First-principles data

Ti3TaAl2N2 [P3m1], S substituting for N (next to 3 Ta and 3 Ti), 1 in 8
functional: GGA-PBEsol
DOS within ~0.4 eV of EF: 0.467 states/eV per atom

Sc4Ir3Ni [I4/mmm, no. 139], Co_Ir defect (site 1 of 2), substituted fraction x = 1/12
functional: r2SCAN+rVV10
DOS within ~0.4 eV of EF: 0.422 states/eV per atom

SrPd4Ag [F-43m, no. 216], neutral Vac_Ag defect, periodic cell with 24 atoms
functional: r²SCAN
DOS within ~0.4 eV of EF: 0.583 states/eV per atom

α-boron [R-3m, no. 166], Fe_B defect (6-fold site), substituted fraction x = 1/48
functional: r²SCAN
remark: doubtful: the cell isn't fully relaxed
substitution energy: 3.81 eV

Mn3Ge [P6_3/mmc, no. 194], Sb_Ge defect, substituted fraction x = 1/6
functional: r²SCAN
remark: doubtful: the cell isn't fully relaxed
DOS within ~0.4 eV of EF: 0.685 states/eV per atom
degree of spin polarisation around EF: -24.68 %
total spin magnetic moment of the cell: 60.56 Bohr magnetons
largest local magnetic moment (spin contribution): 3.489 Bohr magnetons

GaAlP2 [C2/m], (100) surface, 19.3 Å film
functional: HSE
CBM depth below vacuum: 3.75 eV

Tl2CdSe2 [Pbam, no. 55]
functional: GGA-PBEsol
ΘD (elastic): 106.3 K

Y2VO5 [C2/c, no. 15], Cr_V defect, substituted fraction x = 1/4
functional: HSE
substitution energy: 2.12 eV

YCu4Zn2 [I4/mmm]
functional: r2SCAN+SOC
DOS within ~0.2 eV of EF: 0.452 states/eV per atom

Mn3Rh, (111)-oriented slab, ca. 8 Å thick
functional: GGA-PBEsol
work function φ: 5.10 eV

Rb2OsCl4Br2 [I4/mmm], (100) surface, 10.7 Å film
functional: HSE
total magnetic moment per atom: 0.22 Bohr magnetons per atom

CaBi2O6(11-20) slab [P-31m, no. 162], 11.1 Å slab
functional: DFT-LDA
calculated direct band gap: 0.838 eV

CoNiSi(001) slab [Pnma, no. 62], 14.0 Å slab
functional: r²SCAN
work function φ: 4.70 eV

Ba2InO3Br(100) slab [P4/nmm, no. 129], 8.5 Å slab
functional: HSE
γ_surf: 0.61 J/m²

TiHf4NbC6 [P3m1], N substituting for C (site 1 of 6), 1 in 24
functional: r2SCAN-L
DOS within ~0.4 eV of EF: 0.190 states/eV per atom

Sn2Ge7C3 [Cm, no. 8], neutral Vac_Ge defect (site 2 of 7), relative to the pure elements, supercell of 48 atoms
functional: BEEF-vdW
remark: doubtful: it includes the strain energy of another functional's geometry
formation energy E_f: 1.26 eV

K2HOBr(100) slab [P2_1/m, no. 11], 19.0 Å slab
functional: SCAN
CBM depth below vacuum: 0.71 eV

NaIrPb2O6 [R3, no. 146], vanadium incorporated on the lead sublattice (site 1 of 2), substituted fraction x = 1/6
functional: r2SCAN+SOC
substitution energy: -4.45 eV

Ba3Cr2S6 [R-3c]
functional: PBEsol+DMFT
remark: not the ground state
largest long-lived d-shell local moment in the paramagnetic state: 3.173 Bohr magnetons
largest instantaneous d-shell moment m_inst: 3.376 Bohr magnetons

Ta2Nb2Mn [I4/mmm], (001) surface, 8.1 Å film
functional: r2SCAN+rVV10
DOS within ~0.2 eV of EF: 1.274 states/eV per atom

sodium copper trifluoride(001) slab [Pnma, no. 62], 5.4 Å slab
functional: HSE12s
calculated bandgap energy: 6.12 eV

HfTiSiGe [P21/m]
functional: r²SCAN
DOS within ~0.2 eV of EF: 0.367 states/eV per atom

La4InGa2(10-11) slab [R-3m, no. 166], 13.4 Å slab
functional: GGA-PBEsol
DOS within ~0.2 eV of EF: 0.871 states/eV per atom

Ge8SSe6Te [Pm, no. 6], Sb_Ge defect (site 1 of 8), substituted fraction x = 1/16
functional: r2SCAN+rVV10
calculated widest band gap in the vicinity of the Fermi level: 0.743 eV
calculated HOMO-LUMO gap: 0.000 eV

BiSe2 [P-1], Sn substituting for Bi, 1 in 12
functional: rVV10
calculated HOMO-LUMO gap: 0.000 eV

Ba3CaSe4 [Cmmm], As substituting for Se (next to 5 Ba and 1 Ca), 1 in 16
functional: HSE
calculated widest band gap in the vicinity of the Fermi level: 1.012 eV
calculated HOMO-LUMO gap: 0.895 eV
total spin magnetic moment of the cell: 1 Bohr magnetons

Zn3CdGe2Pb2As8 [C2, no. 5]
functional: AM05
remark: doubtful: it includes the strain energy of another functional's geometry
E_f: -0.04 eV per atom

Cu2Sn2P3Sb [C2, no. 5]
functional: r²SCAN
cell volume per atom: 22.8 Å³/atom

ZnInPS(11-20) slab [R3m, no. 160], 4.0 Å slab
functional: GGA-PBEsol
ionisation energy: 5.70 eV

TaRuO4 [I4_1md, no. 109]
functional: MACE-MPA-0 (machine-learned potential)
cell volume per atom: 11.5 Å³/atom

Ta2W2MoS10, neutral Vac_Ta defect (site 1 of 2) in a sheet, relative to the pure elements, supercell of 30 atoms
functional: r2SCAN+rVV10
remark: doubtful: it includes the strain energy of another functional's geometry
formation energy E_f: 6.57 eV

SrMoF6 [I4/m], (110) surface, 13.0 Å film
functional: AM05
remark: doubtful: it includes the strain energy of another functional's geometry
γ_surf: 0.25 J/m²